* orthorhombic MoCoP in No. 62: r2SCAN meta-GGA shear modulus G 131.4 GPa, elastic modulus (E) 338 GPa